DFT results

## SrCoGaO6 [P-31c, No. 163]
PET-OMat-S (machine-learned potential) results
transverse elastic wave velocity in the polycrystal: 2.627 km s⁻¹
Θ_D (elastic): 370.6 K

## Ta8Ni3Pt [Ibam]
PET-OMat-S (machine-learned potential) results
transverse elastic wave velocity in the polycrystal: 2.260 km s⁻¹
Θ_D (elastic): 298.4 K

## FePdP [P4/nmm]
rVV10 results
transverse elastic wave velocity in the polycrystal: 2.363 km s⁻¹
Θ_D (elastic): 335.5 K

## ScLaSe3 [P21/m, No. 11]
PBEsol results
transverse elastic wave velocity in the polycrystal: 2.135 km s⁻¹
Θ_D (elastic): 239.2 K

## K2PdS2 [Cmc21]
r2SCAN results
transverse elastic wave velocity in the polycrystal: 2.117 km s⁻¹
Θ_D (elastic): 241.8 K

## PdAg [P21/m, No. 11], on the lattice of AuAg
PBEsol results
transverse elastic wave velocity in the polycrystal: 1.777 km s⁻¹
Θ_D (elastic): 232.1 K

## Zr2TiAg3 [P4/mmm]
PBEsol results
transverse elastic wave velocity in the polycrystal: 2.161 km s⁻¹
Θ_D (elastic): 275.5 K

## ordered ScSi0.25Ge0.75 [P-1, No. 2], P-1 order with 50% unlike pairs
PET-OMAD-S (machine-learned potential) results
transverse elastic wave velocity in the polycrystal: 3.629 km s⁻¹
Θ_D (elastic): 454.0 K

## Ru2Co2Cu [I4mm, No. 107]
PBEsol results
transverse elastic wave velocity in the polycrystal: 3.491 km s⁻¹
Θ_D (elastic): 509.6 K

## InGaB2N4 [P3m1]
LDA results
transverse elastic wave velocity in the polycrystal: 3.666 km s⁻¹
Θ_D (elastic): 585.9 K

## Pb3MgSnSe5 [R-3m, No. 166], R-3m order with 33% unlike pairs
PET-OMat-S (machine-learned potential) results
transverse elastic wave velocity in the polycrystal: 1.801 km s⁻¹
Θ_D (elastic): 197.6 K

## Cr3Ir13 [Amm2]
r2SCAN results
transverse elastic wave velocity in the polycrystal: 3.271 km s⁻¹
Θ_D (elastic): 447.9 K

## ScZnAlSn [Pmmm, No. 47]
r2SCAN results
transverse elastic wave velocity in the polycrystal: 2.825 km s⁻¹
Θ_D (elastic): 352.8 K

## WRu [Pmma, No. 51]
PBEsol results
transverse elastic wave velocity in the polycrystal: 2.509 km s⁻¹
Θ_D (elastic): 344.5 K

## MgZn3Se3Te [Amm2]
PBEsol results
transverse elastic wave velocity in the polycrystal: 2.156 km s⁻¹
Θ_D (elastic): 246.8 K

## ZnTa2O6 [P42/mnm]
PBEsol results
transverse elastic wave velocity in the polycrystal: 3.173 km s⁻¹
Θ_D (elastic): 468.7 K

## Ba2SrPbTe4 [P2/m, No. 10]
PBEsol results
transverse elastic wave velocity in the polycrystal: 1.815 km s⁻¹
Θ_D (elastic): 178.5 K

## MgAg2SnTe3Se [Amm2, No. 38], Cm order with 42% unlike pairs
PET-OMat-S (machine-learned potential) results
transverse elastic wave velocity in the polycrystal: 1.508 km s⁻¹
Θ_D (elastic): 157.8 K

## CaSnS2 [Imma, No. 74]
PET-OMat-S+D3(BJ) (machine-learned potential) results
transverse elastic wave velocity in the polycrystal: 2.870 km s⁻¹
Θ_D (elastic): 332.0 K

## CrPd5Cu2 [I4/mmm, No. 139], on the lattice of CrNi5Cu2
r2SCAN results
transverse elastic wave velocity in the polycrystal: 3.393 km s⁻¹
Θ_D (elastic): 512.7 K

## Ti3VAl2N2 [P-6m2]
MACE-MPA-0 (machine-learned potential) results
transverse elastic wave velocity in the polycrystal: 4.995 km s⁻¹
Θ_D (elastic): 704.2 K

## W2Mo4AlGa [P-1, No. 2], P-1 order
SevenNet-0 (machine-learned potential) results
transverse elastic wave velocity in the polycrystal: 2.784 km s⁻¹
Θ_D (elastic): 373.5 K

## HfN [P63/mmc, No. 194], started as NiAs type
PBEsol results
transverse elastic wave velocity in the polycrystal: 3.241 km s⁻¹
Θ_D (elastic): 471.4 K
observed: HfN (NaCl type, Fm-3m): Debye temperature = 291 K (298 K, diffraction, X-ray Debye-Waller factors)

## Mg3NiO4 [Cmmm, No. 65]
PBEsol results
transverse elastic wave velocity in the polycrystal: 5.149 km s⁻¹
Θ_D (elastic): 809.5 K